First-principles data

1. BaIrAsO6 in P312: PBEsol shear modulus (Hill average) 42.34 GPa, Young's modulus (Hill average) 112.1 GPa, elastic constant C11 219.6 GPa, elastic constant C12 115.5 GPa, elastic constant C13 57.25 GPa, elastic constant C33 124.2 GPa
2. Ca2ScWO6 in C2/m: SevenNet-l3i5 (machine-learned potential) shear modulus (Hill average) 61.51 GPa, Young's modulus (Hill average) 161.5 GPa, Poisson's ratio (Hill average) 0.313, longitudinal speed of sound in a polycrystal 6.519 km/s, transverse speed of sound in a polycrystal 3.404 km/s, elastic Debye temperature 486.4 K
3. TaTi3Mo4 in Pmmm: PBEsol shear modulus (Hill average) 33.28 GPa, Young's modulus (Hill average) 94.56 GPa, Poisson's ratio (Hill average) 0.421, longitudinal speed of sound in a polycrystal 5.075 km/s, transverse speed of sound in a polycrystal 1.877 km/s, elastic Debye temperature 254.1 K
4. MgTi2Mo in P4/mmm: PET-OMat-S (machine-learned potential) shear modulus (Hill average) 36.31 GPa, Young's modulus (Hill average) 95.41 GPa, elastic constant C11 178.8 GPa, elastic constant C12 67.17 GPa, elastic constant C13 58.84 GPa, elastic constant C33 90.12 GPa
5. ordered Hf0.75Zr0.25O2 in P1: PBEsol shear modulus (Hill average) 98.16 GPa, Young's modulus (Hill average) 251.8 GPa, highest zone-centre vibration of the computed cell 751.1 cm⁻¹, energy of mixing from HfO2 and ZrO2 in the P21/c structure 0.315 meV/atom, Poisson's ratio (Hill average) 0.282, longitudinal speed of sound in a polycrystal 5.964 km/s
6. Mg3Ir2Cu in Cmmm: PET-OMat-S (machine-learned potential) shear modulus (Hill average) 56.27 GPa, Young's modulus (Hill average) 145.5 GPa, Poisson's ratio (Hill average) 0.293, longitudinal speed of sound in a polycrystal 4.500 km/s, transverse speed of sound in a polycrystal 2.435 km/s, elastic Debye temperature 326.7 K
7. NbRu2RhAl2 in P4mm: PET-OMat-S (machine-learned potential) shear modulus (Hill average) 84.22 GPa, Young's modulus (Hill average) 221.2 GPa, elastic constant C11 275.1 GPa, elastic constant C12 136.9 GPa, elastic constant C13 162.1 GPa, elastic constant C33 315.4 GPa
8. InGa4N5 in I-4m2: PBEsol shear modulus (Hill average) 90.23 GPa, Young's modulus (Hill average) 231.1 GPa, elastic constant C11 325.9 GPa, elastic constant C12 59.12 GPa, elastic constant C13 140.2 GPa
9. In6P3SbAs2 in Cm: PBEsol shear modulus (Hill average) 26.93 GPa, Young's modulus (Hill average) 69.84 GPa, Poisson's ratio (Hill average) 0.297, Vickers hardness (empirical estimate) 4.067 GPa, longitudinal speed of sound in a polycrystal 4.208 km/s, transverse speed of sound in a polycrystal 2.263 km/s
10. HfPd2P2 in P-3m1: SevenNet-0 (machine-learned potential) shear modulus (Hill average) 27.13 GPa, Young's modulus (Hill average) 76.80 GPa, elastic constant C11 196.4 GPa, elastic constant C12 142.7 GPa, elastic constant C13 136.2 GPa, elastic constant C33 157.8 GPa
11. VMo6 in R-3m: PET-OMat-S (machine-learned potential) shear modulus (Hill average) 104.0 GPa, Young's modulus (Hill average) 273.0 GPa, elastic constant C11 374.1 GPa, elastic constant C12 167.8 GPa, elastic constant C13 184.3 GPa, elastic constant C33 356.7 GPa
12. ordered Mg0.25Cd0.5Hg0.25Se in I-42m: PET-OMAD-S (machine-learned potential) shear modulus (Hill average) 13.99 GPa, Young's modulus (Hill average) 38.32 GPa, elastic constant C11 59.12 GPa, elastic constant C12 43.72 GPa, elastic constant C13 44.01 GPa, elastic constant C33 60.53 GPa
13. Pb3Hf2SnO9 in P3m1: MACE-MPA-0 (machine-learned potential) shear modulus (Hill average) 64.75 GPa, Young's modulus (Hill average) 166.7 GPa, elastic constant C11 240.0 GPa, elastic constant C12 93.91 GPa, elastic constant C13 76.58 GPa, elastic constant C33 205.7 GPa
14. Co5NiPt3 in P31m: PET-OMat-S (machine-learned potential) shear modulus (Hill average) 99.25 GPa, Young's modulus (Hill average) 257.1 GPa, highest zone-centre vibration of the computed cell 283.5 cm⁻¹, energy of mixing from Ni2Pt and Co2Pt in the P-3m1 structure -4.116 meV/atom, Poisson's ratio (Hill average) 0.295, longitudinal speed of sound in a polycrystal 5.022 km/s
15. Rb2AuCuSe2 in C2/m: PET-OMAD-S (machine-learned potential) shear modulus (Hill average) 7.56 GPa, Young's modulus (Hill average) 19.69 GPa, Poisson's ratio (Hill average) 0.302, longitudinal speed of sound in a polycrystal 2.338 km/s, transverse speed of sound in a polycrystal 1.244 km/s, elastic Debye temperature 128.5 K
16. BaZnOTe in P6_3mc: MACE-MPA-0+D3(BJ) (machine-learned potential) shear modulus (Hill average) 22.85 GPa, Young's modulus (Hill average) 59.36 GPa, elastic constant C11 84.59 GPa, elastic constant C12 43.02 GPa, elastic constant C13 30.70 GPa, elastic constant C33 69.47 GPa
17. InAl2P2Sb in Cm: r2SCAN shear modulus (Hill average) 39.08 GPa, Young's modulus (Hill average) 98.90 GPa, Poisson's ratio (Hill average) 0.265, Vickers hardness (empirical estimate) 5.901 GPa, longitudinal speed of sound in a polycrystal 5.579 km/s
18. Ca2MgNAs in P4/mmm: PBEsol shear modulus (Hill average) 60.17 GPa, Young's modulus (Hill average) 141.3 GPa, elastic constant C11 157.6 GPa, elastic constant C12 17.64 GPa, elastic constant C13 34.38 GPa, elastic constant C33 163.1 GPa
19. AlSc3O6 in R3: MACE-MPA-0 (machine-learned potential) shear modulus (Hill average) 89.81 GPa, Young's modulus (Hill average) 230.6 GPa, elastic constant C11 320.6 GPa, elastic constant C12 142.5 GPa, elastic constant C13 104.2 GPa, elastic constant C33 270.3 GPa
20. ordered InSb0.25P0.75 in Cm: PET-MAD-S 1.6 (machine-learned potential) shear modulus (Hill average) 27.51 GPa, Young's modulus (Hill average) 71.26 GPa, highest zone-centre vibration of the computed cell 308.4 cm⁻¹, energy of mixing from InSb and InP in the P63mc structure 46.95 meV/atom, Poisson's ratio (Hill average) 0.295, Vickers hardness (empirical estimate) 4.155 GPa
21. ordered In0.5Al0.25Ga0.25Te0.25Se0.75 in Cm: PET-MAD-S 1.6 (machine-learned potential) shear modulus (Hill average) 12.97 GPa, Young's modulus (Hill average) 32.20 GPa, highest zone-centre vibration of the computed cell 392.3 cm⁻¹, energy of mixing from In2AlGaSe4 and In2AlGaTe4 in the Cm structure 8.761 meV/atom, Poisson's ratio (Hill average) 0.241, longitudinal speed of sound in a polycrystal 2.769 km/s
22. Au4AgSn3 in Pmm2: PET-OMat-S (machine-learned potential) shear modulus (Hill average) 11.36 GPa, Young's modulus (Hill average) 32.44 GPa, Poisson's ratio (Hill average) 0.428, longitudinal speed of sound in a polycrystal 2.831 km/s, transverse speed of sound in a polycrystal 1.005 km/s, elastic Debye temperature 119.4 K
23. YSc2AlO6 in R3: MACE-MPA-0 (machine-learned potential) shear modulus (Hill average) 71.28 GPa, Young's modulus (Hill average) 180.2 GPa, highest zone-centre vibration of the computed cell 632.0 cm⁻¹, energy of mixing from YSc3O6 and YAl3O6 in the R-3 structure 18.38 meV/atom, Poisson's ratio (Hill average) 0.264, longitudinal speed of sound in a polycrystal 7.522 km/s
24. CaLa2Hg3 in P4/mmm: SevenNet-0 (machine-learned potential) shear modulus (Hill average) 9.65 GPa, Young's modulus (Hill average) 26.91 GPa, elastic constant C11 50.34 GPa, elastic constant C12 39.51 GPa, elastic constant C13 38.01 GPa, elastic constant C33 52.17 GPa
25. RbKNaAs in P6_3mc: PBEsol shear modulus (Hill average) 9.54 GPa, Young's modulus (Hill average) 23.81 GPa, elastic constant C11 32.32 GPa, elastic constant C12 11.14 GPa, elastic constant C13 9.00 GPa
26. ordered MgSe0.5Te0.5 in R-3m: MACE-MPA-0+D3(BJ) (machine-learned potential) shear modulus (Hill average) 36.40 GPa, Young's modulus (Hill average) 90.99 GPa, elastic constant C11 105.2 GPa, elastic constant C12 35.51 GPa, elastic constant C13 38.74 GPa, elastic constant C33 109.7 GPa
27. Ru3Zn in P4/mmm: MACE-MPA-0 (machine-learned potential) shear modulus (Hill average) 107.0 GPa, Young's modulus (Hill average) 278.4 GPa, elastic constant C11 425.1 GPa, elastic constant C12 117.2 GPa, elastic constant C13 199.3 GPa, elastic constant C33 249.5 GPa
28. KLiSe in P-6m2: optPBE-vdW shear modulus (Hill average) 15.83 GPa, Young's modulus (Hill average) 38.82 GPa, elastic constant C11 56.93 GPa, elastic constant C12 16.68 GPa, elastic constant C13 7.48 GPa
29. Ba4Tl3InP4 in Cm: PET-OMat-S (machine-learned potential) shear modulus (Hill average) 16.74 GPa, Young's modulus (Hill average) 42.62 GPa, Poisson's ratio (Hill average) 0.273, longitudinal speed of sound in a polycrystal 3.024 km/s, transverse speed of sound in a polycrystal 1.691 km/s, elastic Debye temperature 174.5 K
30. Cs2Ni4Se3S in Amm2: SevenNet-l3i5 (machine-learned potential) (remark: doubtful: it relaxed to a cell whose proportions differ from the given one's by over 8%) shear modulus (Hill average) 13.00 GPa, Young's modulus (Hill average) 34.69 GPa, Poisson's ratio (Hill average) 0.334, longitudinal speed of sound in a polycrystal 3.097 km/s, transverse speed of sound in a polycrystal 1.545 km/s, elastic Debye temperature 180.2 K
31. Zr3Ru6SnGe2 in Immm: PET-OMat-S (machine-learned potential) shear modulus (Hill average) 97.92 GPa, Young's modulus (Hill average) 252.2 GPa, highest zone-centre vibration of the computed cell 245.5 cm⁻¹, energy of mixing from ZrRu2Sn and ZrRu2Ge in the Fm-3m structure 8.766 meV/atom, Poisson's ratio (Hill average) 0.288, longitudinal speed of sound in a polycrystal 5.757 km/s
32. AgInGeTe3S in P1: PET-OMat-S (machine-learned potential) shear modulus (Hill average) 11.06 GPa, Young's modulus (Hill average) 28.37 GPa, highest zone-centre vibration of the computed cell 322.6 cm⁻¹, energy of mixing from AgInGeS4 and AgInGeTe4 in the I-4 structure 11.18 meV/atom, Poisson's ratio (Hill average) 0.282, longitudinal speed of sound in a polycrystal 2.672 km/s